Computed values

## AgCu2In5 (space group Cm), -2.4% biaxial strain in the (001) plane, other dimensions held
HSE results
E_strain: 11.01 meV per atom
average in-plane stress (σxx + σyy)/2 (tensile > 0): -3.746 GPa

## MgZn3S3Se (space group Cm)
evGW0@r2SCAN results
calculated energy band gap: 3.75 eV